DFT results

* monoclinic RuCuAl4 intermetallic in #11: SevenNet-l3i5 (machine-learned potential) formation enthalpy -0.33 eV per atom
* aluminum nitride AlN, neutral interstitial hydrogen atom, supercell of 48 atoms: mBJ M_tot per cell 1 μB, maximum spin magnetic moment on a single atom 0.377 μB
* tetragonal lithium silver sulfide LiAgS in #139: SevenNet-0 (machine-learned potential) formation enthalpy -0.69 eV per atom
* monoclinic gallium aluminum phosphide GaAlP2 in #8, neutral vacant phosphorus site (site 3 of 6), 36 atoms per supercell, pure elements as reference: r2SCAN E_f 4.47 eV